Calculated properties

Task: estimate the DFT-PBE result for In₃GaAl₂N₆ (indium gallium aluminum nitride) [Cm] ((100) biaxial strain, ε = -1%).
Answer: volume 13.2 Å³ per atom

In the lab, Si3N4 (phase not stated) shows a static permittivity of 7 (298 K).
Task: estimate the DFT-PBEsol result for γ-silicon nitride [Fd-3m].
Answer: static dielectric constant 12.5